the gas-phase protolysis ReCl5 + N2H4 → Re(NH2NH)Cl4 + HCl by transition-state theory with Eckart tunneling on PBE0-D3(BJ)//ωB97X-D3(BJ) (remark: the same calculation in ωB97M-V missed its lab check on rates; overstated, as the saddle lies below the reactants; strong spin-orbit coupling is left out) → log10 k at 100 °C (high-pressure limit, k in cm³ molecule⁻¹ s⁻¹) -9.4, log10 k at 200 °C (high-pressure limit, k in cm³ molecule⁻¹ s⁻¹) -9.6, log10 k at 300 °C (high-pressure limit, k in cm³ molecule⁻¹ s⁻¹) -10.2, log10 k at 400 °C (high-pressure limit, k in cm³ molecule⁻¹ s⁻¹) -10.7